According to HSE06-D3(BJ) on r2SCAN+rVV10 geometries, a bilayer of GaSe-type GaInS2 (S-In-Ga-S from the bottom) on GaSe midway between AbbA BaaB and AbbA CbbC stacking (bottom-up stacking notation, uppercase anions, strained into a commensurate 1×1 cell) (remark: not checked against measurements) has a potential step ΔV (upper minus lower vacuum) of 370.5 mV. At the HSE06-D3(BJ) on r2SCAN+rVV10 geometries level, a vdW heterobilayer (top layer CdCl2, bottom layer ZrSe2, 0° twist, AbC AbC stacking) (bottom-up stacking notation, uppercase anions, strained into a commensurate 1×1 cell) (remark: not checked against measurements) shows a potential step ΔV (upper minus lower vacuum) of 54.0 mV. At the rev-vdW-DF2 level, AbC/CbA-stacked HfSSe over ZrS2 (S, Hf and Se planes from the bottom up) (bottom-up stacking notation, uppercase anions, strained into a commensurate 1×1 cell) (remark: not checked against measurements) shows a potential step ΔV (upper minus lower vacuum) of 26.9 mV. According to HSE06-D3(BJ) on r2SCAN+rVV10 geometries, a bilayer of HfSSe (S-Hf-Se from the bottom) on SnS2 in AbC AbC stacking (sites lettered from the bottom, anions in capitals, strained to a common lattice) (remark: not checked against measurements) has a potential step ΔV (upper minus lower vacuum) of 5.4 mV. At the rev-vdW-DF2 level, a bilayer of ZrSSe (Se-Zr-S from the bottom) on GaSe in AbbA AbC stacking (sites lettered from the bottom, anions in capitals, strained to a common lattice) (remark: not checked against measurements) shows a potential step ΔV (upper minus lower vacuum) of -110.9 mV. At the HSE06-D3(BJ) on r2SCAN+rVV10 geometries level, a bilayer of MoSiGeN4 (N-Ge-N-Mo-N-Si-N from the bottom) on WSi2N4 in AbBcBbA CaAbAaC stacking (sites lettered from the bottom, anions in capitals, strained to a common lattice) (remark: not checked against measurements) shows a potential step ΔV (upper minus lower vacuum) of 498.6 mV. At the HSE06-D3(BJ) on r2SCAN+rVV10 geometries level, rhombohedrally stacked bilayer WSi2N4 (AbBcBbA–BcCaCcB) (under 1 GPa of vertical compressive stress, atomic planes lettered upward, capitals mark anions) (remark: not checked against measurements) shows a potential step ΔV (upper minus lower vacuum) of 159.3 mV. At the HSE06-D3(BJ) on r2SCAN+rVV10 geometries level, AbbA/CaB-stacked SnSSe over GaSe (S, Sn and Se planes from the bottom up) (bottom-up stacking notation, uppercase anions, strained into a commensurate 1×1 cell) (remark: not checked against measurements) shows a potential step ΔV (upper minus lower vacuum) of 297.4 mV.